Computed values

When orthorhombic antipolar HfO<sub>2</sub> (space group No. 61, Pbca) containing yttrium on 3.12% and vanadium on 3.12% of its cation sites (stress-free, one quasi-random Hf30YVO64 cell) is calculated with DFT-LDA (remark: not checked against measurements), the computed energy gap (counting any defect levels) is 1.77 eV.
When an antiparallel bilayer of H-WTe2 on PtS2 in AbC BaB stacking (sites lettered from the bottom, anions in capitals, strained to a common lattice) is calculated with r2SCAN+rVV10 (remark: not checked against measurements), the computed energy gap is 0.46 eV.
When wurtzite GaN doped with 8.33% In on the cation sites ((0001) film at +3% biaxial strain, one quasi-random Ga44In4N48 cell, lowest unconstrained path found for polarization reversal in 48 formula units) is calculated with HSE06 on r2SCAN+rVV10 geometries, the computed energy gap (at the transition state) is 2.52 eV.
We ran DFT (PBEsol) on Be/Ge co-doped zinc-blende AlN (8.33% Be and 8.33% Ge, as fractions of cation sites) (stress-free, one quasi-random Al40Be4Ge4N48 cell) (remark: the same calculation in HSE06 missed its lab check) and found that its computed energy gap (counting any defect levels) is 2.67 eV.